At the GGA-PBEsol level, anhydrite (calcium sulphate) (+1.6% strain along [100], no Poisson relaxation) (remark: doubtful) shows a hole effective mass (harmonic mean over directions) of 4.106 m_e.
According to GGA-PBE, K<sub>2</sub>HI (P4/mmm) (at 1 gigapascals) has a hole effective mass (harmonic mean over directions) of 0.776 m_e.
At the GGA-PBE level, AlGaInLuO<sub>6</sub> (Cm) (remark: doubtful) shows a hole effective mass (harmonic mean over directions) of 2.442 m_e.
According to GGA-PBEsol, Zr<sub>2</sub>SrBa<sub>3</sub>O<sub>8</sub> (Amm2) (+3% strain applied along the [001] axis) (remark: doubtful) has a hole effective mass (harmonic mean over directions) of 1.796 m_e.
At the GGA-PBEsol level, LuMgKH<sub>6</sub> (P3m1) shows a hole effective mass (harmonic mean over directions) of 0.336 m_e.
According to PBE+D3(BJ), ZnPbI<sub>4</sub> (P3m1) ((0001) plane strained biaxially by +1.2%) has a hole effective mass (harmonic mean over directions) of 0.705 m_e, a strain-induced change in total energy of 1.344 meV atom⁻¹ and a half-trace of the in-plane stress tensor (compression negative) of 0.510 GPa.
According to rev-vdW-DF2, Ge<sub>2</sub>Y<sub>2</sub>Te<sub>5</sub> (P-3m1) (-1.5% strain along [1-100], no Poisson relaxation) has a hole effective mass (harmonic mean over directions) of 0.445 m_e, a strain-induced change in total energy of 1.598 meV atom⁻¹ and an axial stress under uniaxial loading (tensile positive) of -1.089 GPa.
At the RPBE+D3 level, 8H-ZnS (P63mc) (-0.5% biaxial strain in the (10-10) plane) shows a hole effective mass (harmonic mean over directions) of 0.422 m_e. Experimentally, unstrained ZnS (phase not stated) has a hole mass of 0.59 m_e.
According to r²SCAN, Cs2SnBrClI4 (I4mm) (+1.5% biaxial strain in the (001) plane) (remark: doubtful) has a hole effective mass (harmonic mean over directions) of 0.894 m_e.
At the GGA-PBEsol level, Ge<sub>4</sub>SeS<sub>3</sub> (Pm) shows a hole effective mass (harmonic mean over directions) of 0.459 m_e.
At the LDA level, strontium hydride fluoride (SrHF) (F-43m) shows a hole effective mass (harmonic mean over directions) of 6.305 m_e.
According to r²SCAN, Sn<sub>2</sub>GeSi<sub>5</sub> (Cmm2) has a hole effective mass (harmonic mean over directions) of 0.160 m_e.
According to PBE+D3(BJ), WSSe (P-6m2) ((0001) plane strained biaxially by +2%) has a hole effective mass (harmonic mean over directions) of 0.634 m_e, a strain-induced change in total energy of 11.56 meV atom⁻¹ and a half-trace of the in-plane stress tensor (compression negative) of 4.995 GPa.
According to PBE+D3(BJ), MoW<sub>3</sub>Se<sub>6</sub>Te<sub>2</sub> (Pm) ((001) plane strained biaxially by -2.4%) has a hole effective mass (harmonic mean over directions) of 0.617 m_e, a strain-induced change in total energy of 16.68 meV atom⁻¹ and a half-trace of the in-plane stress tensor (compression negative) of -5.442 GPa.
At the GFN1-xTB (tight binding) level, Mo<sub>3</sub>WS<sub>2</sub>Se<sub>6</sub> (Cm) (remark: doubtful: it relaxed to a cell whose proportions differ from the given one's by over 8%) shows a hole effective mass (harmonic mean over directions) of 0.895 m_e.
According to GGA-PBEsol, TaAlN<sub>2</sub>O (C2/m) ((001) plane strained biaxially by +1.6%) has a hole effective mass (harmonic mean over directions) of 0.821 m_e, a strain-induced change in total energy of 8.108 meV atom⁻¹ and a half-trace of the in-plane stress tensor (compression negative) of 6.984 GPa.